Simulation summary

Fe impurity in NiSi2 in Fm-3m (rich limits set by the pure elements or spontaneous vacancies, ignoring other compounds) was studied in PBEsol on r²SCAN geometries (remark: not checked against measurements), where its equilibrium activation energy of diffusion as an interstitial, from its most stable site (Ni-rich) equals 4.34 eV and its equilibrium activation energy of diffusion as an interstitial, from its most stable site (Si-rich) equals 5.69 eV. The band of the symmetric Ru-C stretch of CH bonded to two C and Ru (one mode per cell) at the reacting site after the step RuCp2 → C10H9Ru* + H* (RuCp2 dissociates at a C-H bond of a ring) on bare Ru(0001) surface (1.0 nm² cell) was studied in GGA-PBEsol (remark: the product may have lower forms), where its mean length of the stretching bonds equals 2.171 Å. Co on C's site in Si2CN4 in Aea2 was studied in HSE (remark: less sure for a partly filled d or f shell; the host's gap may be too narrow; this method missed its lab check), where its transition level above valence band (+1/0) equals 0.88 eV, its transition level below conduction band (+1/0) equals 4.90 eV, its transition level above valence band (0/-1) equals 2.83 eV, its transition level below conduction band (0/-1) equals 2.96 eV, its transition level above valence band (-1/-2) equals 3.09 eV and its transition level below conduction band (-1/-2) equals 2.69 eV. the gas-phase oxidative addition Rh(acac)(cod) + SiH2Cl2 -> Rh(SiH2Cl)(acac)(cod)Cl (acac = acetylacetonate, cod = 1,5-cyclooctadiene) (acac: acetylacetonate, cod: 1,5-cyclooctadiene) was studied in ωB97M-V//ωB97X-D3(BJ) (remark: this method missed its lab check on transition metals' reaction enthalpies; a species has a lower, rearranged form), where its reaction enthalpy at 298 K equals 25.6 kJ/mol, its Gibbs energy of reaction at 100 °C and 1 bar equals 96.4 kJ/mol, its Gibbs energy of reaction at 200 °C and 1 bar equals 115.6 kJ/mol, its Gibbs energy of reaction at 300 °C and 1 bar equals 134.6 kJ/mol and its Gibbs energy of reaction at 400 °C and 1 bar equals 153.5 kJ/mol. A Ga atom (bonded to 4 O; 2.55 Å from the defect) at an O vacancy (charge +2; the missing O was bonded to 2 Ga and 1 Zn; nearest metals Ga at 1.8 Å, Zn at 2.5 Å, Ga at 2.6 Å, Ga at 2.7 Å and Ga at 3.4 Å) in amorphous Ga-Zn oxide (Ga:Zn = 1:1) was studied in LAK on r²SCAN geometries (remark: such values missed their lab check; a learned potential made the glass; includes a lasting rearrangement of the glass), where its quadrupole coupling C_Q of ⁷¹Ga equals 20.7 MHz. Within PBEsol ΔSCF on r²SCAN+rVV10 geometries, an O atom (in F4HMoO; bonded to H and Mo, and to Ga of the surface) of the adsorbed product of the step O-MoF5* + H2O → O-MoF4(OH)* + HF (earlier: MoF6 binds at O-H and loses F as HF) on a-InGaZnO4 with OH coverage of 6.9 nm⁻² (coverage 0.86 per nm²) (remark: not checked against measurements; one small patch, and a learned potential made the glass; the surface is metastable, as it has a lower form; the product may have lower forms) is found to have a core-level O 1s binding-energy shift (relative to O bonded to 2 H in gaseous H2O) of -2.56 eV. Within HISS, an unsaturated bond on a Ga atom bonded to three N atoms, close to the interface of SiO2 on GaN(1-100) (0.7 Å into the GaN from interface 2, total charge 0, reaction: Ga• + H2O → Ga-OH + H) (remark: one path at one site in one model; a doubtful saddle; no saddle lies above both ends; not checked against measurements) is found to have an energy of the transition state relative to the neutral dangling bond alone and H2O in the gas of 1.52 eV. Within HSE, Co on the Li site (Co_Li) in ferroelectric LiTaO3 in R3c (remark: not converged with the cell's size; less sure for a partly filled d or f shell; an unsure finite-size correction; the carriers may be the host's own; a charge may not be stable; the host's gap is unsure; this method missed its lab check) is found to have a transition level above valence band (+6/+4) of 0.36 eV and a transition level below conduction band (+6/+4) of 5.06 eV. Within r²SCAN+rVV10, the etch step (*O)2SiF2 + CF3(g) → (*O)SiF2(CF3) + *O• (CF3• breaking the Si-O back bond, from the Si side; once the site has reacted with 1 HF) on α-cristobalite SiO2(101) surface with a coverage of 4.9 F/nm² (1.63 nm² cell) is found to have a Si-C distance at the transition state (a bond that the reaction forms) of 1.92 Å and a Si-O distance at the transition state (a bond that the reaction breaks) of 2.07 Å. A Ga atom (neighbours O at 1.83, 1.88 and 1.94 Å; nearest metal Zn at 2.96 Å; 1.9 Å from the defect) with the most spin in its sphere at an O vacancy (charge +1; the missing O was bonded to 3 Ga; nearest metals Ga at 1.8 Å, Ga at 1.9 Å, Ga at 2.2 Å, Zn at 2.8 Å and Ga at 3.5 Å) in amorphous In-Ga-Zn oxide (In:Ga:Zn = 1:2:1) was studied in r²SCAN (remark: not checked against measurements; a learned potential made the glass; this method's Ga and In couplings were 30 to 70% too small in two measured radicals; the isotropic part lacks core polarization; this form is never the stable one in HSE06), where its isotropic ⁶⁹Ga hyperfine coupling equals 2622 MHz, its principal ⁶⁹Ga hyperfine value (smallest in size) equals 2541 MHz, its principal ⁶⁹Ga hyperfine value (middle in size) equals 2545 MHz and its principal ⁶⁹Ga hyperfine value (largest in size) equals 2779 MHz. Within rev-vdW-DF2, a bilayer of HfSSe (S-Hf-Se from the bottom) in AbC BaC stacking (sites lettered from the bottom, anions in capitals) (remark: not checked against measurements; sensitive to the choice of valence shells) is found to have an energy relative to AbC AcB stacking of -4.14 meV per unit cell and an interlayer spacing between the facing atomic planes of 3.072 Å. The reaction N(surface) + 3/2 Br2(g) → 3 Br(surface) + 1/2 N2(g) on initially bare GaN(10-10), after replacing 4.1 N per nm² by 3 Br each (0.99 nm² cell) was studied in RPBE//r²SCAN+rVV10 (remark: not checked against measurements; a rebuilt layer, which a real surface needn't reach), where its mean reaction energy (from zero up to this coverage) equals -3.11 eV.